Computed values

When InAlN2 in P3m1 (+1.5% biaxial strain in the (0001) plane) is calculated with LDA, the out-of-plane strain normal to (0001) is -0.906 %.

We ran PBE+D3(BJ) on ordered In$_{0.75}$Ga$_{0.25}$Te$_{0.5}$Se$_{0.5}$ in P3m1 (+1% isotropic strain within the (0001) plane) and found that its out-of-plane strain normal to (0001) is -0.905 %.

We ran PBEsol on GeSi$_6$ in R3m (+1% isotropic strain within the (0001) plane) and found that its out-of-plane strain normal to (0001) is -0.445 %.

When ordered W$_{0.5}$Mo$_{0.5}$SeTe in P$\bar{6}$m2 (-0.75% isotropic strain within the (0001) plane) is calculated with PBE+D3(BJ), the out-of-plane strain normal to (0001) is 0.321 %.

We ran PBE+D3(BJ) on TaMoS4 in P-6m2 (+3.6% biaxial strain in the (0001) plane) and found that its out-of-plane strain normal to (0001) is -0.807 %.

We ran PBEsol on Sc$_6$FeSb$_2$ in P$\bar{6}$2m (-2% isotropic strain within the (0001) plane) and found that its out-of-plane strain normal to (0001) is 1.918 %.

We ran PBE on Ba$_2$LaSbO$_6$ in R$\bar{3}$ (+2% isotropic strain within the (0001) plane) and found that its out-of-plane strain normal to (0001) is -1.736 %.

We ran PBEsol on Pb$_3$CdSSe$_3$ in R3m (+2% isotropic strain within the (0001) plane) and found that its out-of-plane strain normal to (0001) is -2.289 %.

When Li$_8$WO$_6$ in R$\bar{3}$ (+1.5% isotropic strain within the (0001) plane) is calculated with PBEsol, the out-of-plane strain normal to (0001) is -1.109 %.

When NbWMo$_2$S$_8$ in P3m1 (-1% isotropic strain within the (0001) plane) is calculated with PBE+D3(BJ), the out-of-plane strain normal to (0001) is 0.300 %.

We ran PBE on In$_3$AlGa$_2$P$_3$As$_3$ in P31m (+1% isotropic strain within the (0001) plane) and found that its out-of-plane strain normal to (0001) is -0.446 %.

We ran PBEsol on Li4PCl in R-3m (-1.5% biaxial strain in the (0001) plane) and found that its out-of-plane strain normal to (0001) is 0.595 %.

When ordered ScIn$_{0.5}$Ga$_{0.5}$O$_3$ in P$\bar{3}$m1 (-1.6% isotropic strain within the (0001) plane) is calculated with PBEsol, the out-of-plane strain normal to (0001) is 0.991 %.

We ran PBE+D3(BJ) on TiMoSSe$_3$ in P3m1 (-2% isotropic strain within the (0001) plane) and found that its out-of-plane strain normal to (0001) is 1.005 %.

When GeSi$_4$C in P3m1 (-1% isotropic strain within the (0001) plane) is calculated with PBEsol, the out-of-plane strain normal to (0001) is 0.475 %.

When CoAg$_3$ in P$\bar{6}$m2 (+1% isotropic strain within the (0001) plane) is calculated with PBE, the out-of-plane strain normal to (0001) is -0.919 %.

We ran PBEsol on O3-NaRhO2 in R-3m (-0.75% biaxial strain in the (0001) plane) and found that its out-of-plane strain normal to (0001) is 0.700 %.

When ordered MoS$_{0.25}$Se$_{0.25}$Te$_{1.5}$ in P3m1 (+0.8% isotropic strain within the (0001) plane) is calculated with r2SCAN+rVV10, the out-of-plane strain normal to (0001) is -0.413 %.

When ScVC$_2$ in R$\bar{3}$m (+0.75% isotropic strain within the (0001) plane) is calculated with PBE, the out-of-plane strain normal to (0001) is -0.500 %.

When ordered Ga$_{0.5}$Al$_{0.5}$As$_{0.5}$Sb$_{0.5}$ in R3m (+2.4% isotropic strain within the (0001) plane) is calculated with PBEsol, the out-of-plane strain normal to (0001) is -1.253 %.

We ran rev-vdW-DF2 on TaMo3S4Se4 in P3m1 (+2% biaxial strain in the (0001) plane) and found that its out-of-plane strain normal to (0001) is -0.775 %.

When 4H-SiC in P63mc (-3.6% biaxial strain in the (0001) plane) is calculated with PBEsol, the out-of-plane strain normal to (0001) is 0.805 %.

When GaN (+1.5% isotropic strain within the (0001) plane) is calculated with PBEsol, the out-of-plane strain normal to (0001) is -0.710 %.

When wurtzite BP (+0.5% isotropic strain within the (0001) plane) is calculated with r²SCAN, the out-of-plane strain normal to (0001) is -0.039 %.